W3Al5 in Pmmm
functional: DFT-PBEsol
density of states within about 0.4 eV of the Fermi energy: 0.528 states/eV per atom

FeNi in #166
functional: DFT-PBEsol
density of states within about 0.4 eV of the Fermi energy: 1.088 states/eV per atom
spin polarisation near the Fermi level: -38.00 %
highest spin magnetic moment among all atomic sites: 2.413 Bohr magnetons
expt.: Fe0.5Ni0.5 (alloy, Fm-3m): ordered moment 2.54 μB (single crystal, for Fe, 300 K, disordered, neutron scattering)

Pb4C3Ge in #115, neutral C vacancy (site 1 of 2), 32-atom simulation cell
functional: DFT-PBE
density of states within about 0.4 eV of the Fermi energy: 0.231 states/eV per atom

Mn3Co3Pt2 in #99, Au at the Pt position (next to 8 Co and 4 Mn), x_Au = 25%
functional: DFT-PBEsol
remark: not the ground state
density of states within about 0.4 eV of the Fermi energy: 1.081 states/eV per atom
spin polarisation near the Fermi level: -38.04 %
net spin magnetization integrated over the cell: 33.28 Bohr magnetons
highest spin magnetic moment among all atomic sites: 3.541 Bohr magnetons